Computed values

* tetragonal Sn(101)/hexagonal WC(112̄0) interface, fit 2: r2SCAN+rVV10 ideal work of separation (W_sep) 2.60 J m-2, minimum distance across the interface d_min 2.18 Å, work function difference (Sn minus WC) -0.326 eV
* cubic Xe(111)/rhombohedral KErTe₂(0001) stack: r2SCAN+rVV10 with HSE06 band edges (remark: 4f levels left out) valence band discontinuity ΔEv (positive if higher in Xe) -6.02 eV, conduction band discontinuity ΔEc (positive if higher in Xe) -0.699 eV
* SrTi₀.₅Hf₀.₅O₃–LaScO₃ heterointerface (substrate: BaSn₀.₅Ge₀.₅O₃(001)): a dielectric-dependent hybrid with spin–orbit coupling (remark: this method failed a lab check: barrier for electrons) conduction band discontinuity ΔEc (positive if higher in LaScO₃) 1.64 eV
* Im-3m Mo(100) on P4/nmm Ta2Se(001): r2SCAN+rVV10 ideal work of separation (W_sep) 1.93 J m-2, minimum distance across the interface d_min 2.43 Å, work function difference (Mo minus Ta₂Se) 0.424 eV